DFT (r2SCAN) gives the Σ33 (441)[1-10] symmetric tilt grain boundary in rock-salt MgO (remark: not checked against measurements) a grain boundary energy of 2.248 J/m² and an excess volume per area of 0.26 Å. r2SCAN on r2SCAN+rVV10 geometries gives a surface S atom (bonded to Zn, and to Mo of the adsorbate; accepting 2 H bonds from S; 0.2 Å below the adsorbate-free surface's top heavy atom) beside the adsorbed product of the step S-H* + MoO2Cl2 → S-MoO2Cl* + HCl on zinc-blende ZnS(110), with one H2S for each top Zn, a third of them split into SH and H (coverage 0.82 per nm²) (remark: the surface is metastable, as it has a lower form; the product may have lower forms) a Bader charge of S (ground state) of -0.79 e and a Bader charge of S (with the core hole, counting its charge) of -0.50 e. LDA on r2SCAN geometries predicts that the cubic stacking band of 4 layers on (0001) in GaP (P63mc, #186) (both faces together) has a step in an electron's potential energy across the fault (going towards the cation face) of 0.030 eV. r2SCAN+rVV10 gives an O atom (in a molecule with no bond to the surface; bonded to C and Si; accepting an H bond from O) of intact adsorbed SiMe3(OEt) on α-cristobalite SiO2(101) with 4.9 single silanols per nm² (coverage 0.61 per nm²) a bond length O-C of 1.44 Å, a bond length O-Si of 1.68 Å, a hydrogen-bond length from H to its acceptor (accepted from O) of 1.61 Å and a height above the adsorbate-free surface's top heavy atom of 1.7 Å. r2SCAN+rVV10 gives the etch reaction Co(s) + 2 CO(g) → Co(CO)2(g) of solid cobalt (P63/mmc) an overall reaction energy per atom removed of 1.07 eV. RPBE//rev-vdW-DF2 gives BH2OH* → BHOH* + H* on Ru(0001) (remark: the top lies below the separated reactants or products) an activation barrier from the adsorbed reactant of -0.05 eV and an energy of the transition state relative to the gas-phase reactant of -1.40 eV. r2SCAN+rVV10 predicts that t-Hf0.5Zr0.5O2:Ca (P42/nmc) with 3.12% Ca on the cation sublattice and 1.56% charge-compensating V_O on the O sublattice (clamped to the polar phase's (111) plane at -3% biaxial strain, in its own lowest orientation, one quasi-random Zr16Hf15CaO63 cell) (remark: the tetragonal cell is distorted, and is tetragonal only on average) has a density of 7.864 g/cm³ and an effective polar phonon frequency of 303 cm-1. RPBE//rev-vdW-DF2 gives the reaction CCHC(C)O* + O* → CCC(C)O* + OH* on Mo(110) an activation barrier from the separately adsorbed reactants of 2.29 eV. optB88-vdW//r2SCAN+rVV10 gives the reaction [C4H4N]* + HfCl4 → Cl* + [C4H4N]HfCl3 at a full inhibitor layer of pyrrole (bound by pyrrole + OH* → C4H4N* + H2O; 3.3 per nm²) on amorphous HfO2 with 6.7 OH per nm² (1.19 nm² cell) (remark: not checked against measurements; from a constrained structure, not a true saddle; one patch of a glass that a learned potential made; the products lie above the transition state) a transition-state energy (relative to the separated reactants) of -0.48 eV. r2SCAN + T-matrix and Boltzmann transport gives O_C in diamond (C) (charge -1, 1 unpaired electron, no free-carrier scattering, 1e20 defects/cm³) (remark: this method missed its lab check on dopants that give free carriers; leaves out scattering by the defect's spin or reorientation; rough, as its spin state depends on the k-points) a reduction of the lattice thermal conductivity at 300 K of 70 % and an added thermal resistivity at 300 K of 1.0 m K/kW. DFT (r2SCAN) predicts that an O atom (neighbours Ga at 1.82 Å (which has 3 O), Ga at 1.89 Å (4 O), In at 2.22 Å (5 O); 2.98 Å from the defect) at an O vacancy (charge +2; the missing O was bonded to 1 Ga and 2 Zn; nearest metals Ga at 2.5 Å, Zn at 2.8 Å, Zn at 2.9 Å, In at 3.0 Å and Ga at 3.7 Å) in low-density a-InGaZnO4 model with ρ = 4.75 g·cm⁻³ (remark: not checked against measurements; a learned potential made the glass; without the cell's charged background, about 0.2 eV higher per unit of positive charge; with the core hole its sign may differ) has an initial-state O 1s binding-energy shift (relative to its element's mean in the defect-free film) of 1.06 eV and an initial-state O 1s binding-energy shift (relative to the same atom without the defect) of 0.93 eV. PBE0-D3(BJ)//ωB97X-D3(BJ) predicts that the removal of one fluorine atom from an isolated IrF5 molecule to leave IrF4 (remark: not checked against measurements; includes a large, rough spin-orbit shift) has a bond dissociation energy at 0 K of 1.93 eV. r2SCAN + defect scattering theory predicts that Co on Si's site in RuSi (Pm-3m) (remark: not checked against measurements; may not be converged with the cell's size; the functionals differ widely) has a residual resistivity in the dilute limit of 10.2 μΩ cm per at.%. ωB97X-D3(BJ) predicts that gaseous Cu(OH)(dmap)⁺ (triplet, cation of: (1-dimethylamino-2-propoxo)(hydroxo)copper) (remark: a ground state's spin is unsure; the ion is at best metastable) has a zero-point energy of 5.049 eV. r2SCAN molecular dynamics predicts that one impact of a neutral 4 eV Xe atom on bare Pt(111) surface (incident at 45° from the normal, on a line that passes 1.84 Å from Pt at the top and 1.91 Å from Pt at the top, slab at 0 K, at the moment of the greatest force on the projectile) (remark: one trajectory, not a mean) has a force on the projectile of 5.0 eV/Å, a distance from the projectile to the nearest Pt atom of 2.38 Å, a depth of the projectile (below the host's highest atom, negative above it) of -2.08 Å and a kinetic energy of the projectile of 2.34 eV. DD-RSH-CAM predicts that As_i in beta-N4Si3 (P63/m, #176) (remark: a lower state may be missing; a further charge may be stable; the carriers may be the host's own; a charge may not be stable; this method missed its lab check) has a highest stable charge of 3 e. HSE06 on r2SCAN+rVV10 geometries gives ZrO2, tetragonal, S.G. P42/nmc, cation sites 6.25% Lu and 6.25% Nb (stress-free, one quasi-random Zr28Lu2Nb2O64 cell) (remark: the same calculation in r2SCAN+rVV10 missed its lab check) an energy relative to the polar Pca21 phase of 19.7 meV per formula unit. ωB97X-D3(BJ) gives gaseous Ru(cod)(CO)3⁻ (doublet, rearranged, anion of: tricarbonyl(1,5-cyclooctadiene)ruthenium) a shortest Ru-C distance of 1.867 Å. B2GP-PLYP-D3(BJ)//ωB97X-D3(BJ) predicts that bond breaking in a free OH molecule to give neutral O and H atoms (remark: not checked against measurements) has a bond dissociation energy at 0 K of 4.27 eV. harmonic transition-state theory on RPBE//rev-vdW-DF2 gives the reaction Ti(CH3NCH2)(N(CH3)2)Cl2* → Ti(N(CH3)2)Cl2* + CH3NCH2* on Si/Ti-terminated C54-TiSi2(131) (axes a < b < c) a log10 of the forward rate constant in s⁻¹ (200 °C) of 10.2, a log10 of the forward rate constant in s⁻¹ (300 °C) of 10.7, a log10 of the forward rate constant in s⁻¹ (400 °C) of 11.0 and a log10 of the backward rate constant in s⁻¹ (300 °C, per site at unit coverages) of 0.7. a collision-limit estimate on ωB97M(2)//PBE0-D3(BJ) gives the gas-phase reaction Cr(PF3)3 → Cr(PF3)2 + PF3 (remark: not checked against measurements; a ground state's spin is unsure) a log10 of an upper bound on the high-pressure rate constant in s⁻¹ (200 °C) of 4.6, a log10 of an upper bound on the high-pressure rate constant in s⁻¹ (300 °C) of 7.0 and a log10 of an upper bound on the high-pressure rate constant in s⁻¹ (400 °C) of 8.7. rev-vdW-DF2 gives an ordered monolayer of the thiol C12H10S (R-SH → RS* + ½ H2, R = biphenyl-4-yl) on pristine W(110) (4.72 molecules per nm², 2 per cell) (remark: not checked against measurements) a reaction energy per molecule (from the uncoated surface and the gas, negative if favourable) of -3.11 eV, a reaction energy per area (from the uncoated surface and the gas, negative if favourable) of -14.6 eV/nm² and a work function of the uncoated surface of 5.07 eV. r2SCAN-D4//ωB97X-D3(BJ) predicts that the gas-phase dissociative ionization e⁻ + RhCp(CO)(CNMe) → Rh(CO)(CNMe) + Cp⁺ + 2 e⁻ (CNMe: methyl isocyanide) (remark: not checked against measurements) has a thermochemical threshold energy at 0 K of 11.84 eV. PBEsol (partly with r2SCAN force constants) + T-matrix and Boltzmann transport gives Ge on C's site in 4H-SiC (P63mc) (4H polytype, hexagonal (h) C site, charge +1, 1 unpaired electron, no free-carrier scattering, 1e20 defects/cm³) (remark: the same calculation in r2SCAN missed its lab check on dopants that give free carriers; the defect's scattering is probably a little low; leaves out scattering by the defect's spin or reorientation; rough, as its electronic state depends on the k-points; sensitive to a small gap between the defect's levels) a mean phonon-defect scattering rate from the force-constant change alone (2 THz) of 0.71 ns⁻¹, a mean phonon-defect scattering rate from the force-constant change alone (3 THz) of 3.8 ns⁻¹, a mean phonon-defect scattering rate from the force-constant change alone (4 THz) of 14 ns⁻¹, a mean phonon-defect scattering rate from the force-constant change alone (6 THz) of 97 ns⁻¹, a mean phonon-defect scattering rate from the force-constant change alone (8 THz) of 200 ns⁻¹ and a mean phonon-defect scattering rate from the force-constant change alone (12 THz) of 94 ns⁻¹. DFT (LDA) predicts that antipolar orthorhombic (Pbca) ZrO2 with Si on 12.5% of the cation sites, with the dopants filling adjacent cation planes in turn, normal to the polar phase's c axis (stress-free, Zr28Si4O64 cell) (remark: not checked against measurements) has a calculated band gap (counting any defect levels) of 3.48 eV. r2SCAN with half a core hole predicts that an O atom (neighbours Zn at 1.93 Å (which has 4 O), In at 2.09 Å (4 O), In at 2.29 Å (5 O), Zn at 2.42 Å (5 O); 2.71 Å from the defect) at an O vacancy (charge +2; the missing O was bonded to 2 In and 1 Ga; nearest metals In at 2.2 Å, Ga at 2.7 Å, Zn at 2.7 Å, In at 2.7 Å and Zn at 3.0 Å) in amorphous In-Ga-Zn oxide (In:Ga:Zn = 2:1:1) (1 eV broadening, energy scale calibrated to ZnO's measured peak) (remark: such values missed their lab check; a learned potential made the glass) has an onset of the O K-edge absorption (where the cross-section reaches 0.25 Mb) of 530.27 eV, a centroid of the O K-edge absorption (over 528 to 548 eV) of 538.17 eV, a peak energy of the O K-edge absorption (1st of 5 peaks) of 533.5 eV, a peak energy of the O K-edge absorption (2nd of 5 peaks) of 535.9 eV, a peak energy of the O K-edge absorption (3rd of 5 peaks) of 538.3 eV and a peak energy of the O K-edge absorption (4th of 5 peaks) of 541.0 eV. DFT (r2SCAN) predicts that an In atom (bonded to 5 O and 1 H; to 5 O without the defect; 1.96 Å from the defect) at interstitial H (charge -1; as H on metal; nearest metals Zn at 1.6 Å, In at 2.0 Å, Zn at 2.3 Å, Zn at 2.8 Å and In at 3.3 Å) in indium zinc oxide (amorphous, 1 In per 2 Zn) (remark: not checked against measurements; a learned potential made the glass; usually not the lowest form at this charge; without the cell's charged background, about 0.2 eV higher per unit of positive charge; with the core hole its sign may differ) has an initial-state In 1s binding-energy shift (relative to its element's mean in the defect-free film) of 0.11 eV and an initial-state In 1s binding-energy shift (relative to the same atom without the defect) of -0.14 eV. r2SCAN-D4//ωB97X-D3(BJ) gives the gas-phase dissociation BH2(SMe) → BH2 + SMe (remark: not checked against measurements) a bond dissociation energy at 0 K of 4.62 eV. r2SCAN ΔSCF predicts that a metal with a share of the trapped electrons at interstitial H (charge -1; with two electrons trapped on metals) in amorphous indium gallium zinc oxide with an atomic ratio of In:Ga:Zn = 1:1:4 (remark: not checked against measurements; a learned potential made the glass; some sites may ionize in a larger cell; some sites aren't minima in HSE06; some sites include a lasting rearrangement of the glass; most sites are probably less stable than at charge +1) has a scatter (1σ) of the core-level In 3d binding-energy shift (over 16 sites where that is In) of 0.19 eV. DD-PBE0 predicts that F on O's site in amorphous In-Ga-Zn oxide (In:Ga:Zn = 5:1:6) (at an O site originally bonded to In at 2.03 Å, Zn at 2.05 Å, In at 2.09 Å, Zn at 2.44 Å) (remark: a learned potential made the glass; not checked against measurements; one site in one model) has a transition level below conduction band (+1/-1) of -0.67 eV. ωB97M-V/C-PCM//B3LYP-D4 gives the oxidation of the Ge–Si bond in the SiGe cluster model Ge(OH)2F-SiH3 by H2O2 in aqueous solution (3 further explicit waters, etchant at 1 mol/L, multistep oxidation) (remark: this method missed its lab check; in ωB97M-V/SMD it lies below a neighboring minimum, so is no barrier from that side) a Gibbs energy of the third transition state relative to the separated reactants (H transfer, 25 °C) of -29.7 kJ/mol. hybrid DFT (HSE06) predicts that polar o-Hf0.5Zr0.5O2 with 18.8% of the cations replaced by Er and 4.69% of the O sites left vacant as compensation (stress-free, one quasi-random Hf13Zr13Er6O61 cell, single domain, axis 1 the long one and 3 along the polarization as counted from fluorite) (remark: not checked against measurements; the polar phase is strongly distorted; a more distorted form of the stress-free polar phase is lower) has a piezoelectric constant d31 of 0.0 pm/V, a piezoelectric constant d32 of -1.6 pm/V, a piezoelectric constant d15 of 1.3 pm/V and a piezoelectric constant d24 of 9.3 pm/V.